Calculated properties

When Au2Ag7PdSn2 (Cm) is calculated with PBEsol (remark: doubtful), the energy of mixing from AuAg4Sn and AuPd4Sn in the Amm2 structure is -20.24 meV/atom.
We ran HSE06 on Sn2Pd5Ag3Au2 (Cm) (remark: doubtful) and found that its energy of mixing from AuAg4Sn and AuPd4Sn in the Amm2 structure is -20.90 meV/atom.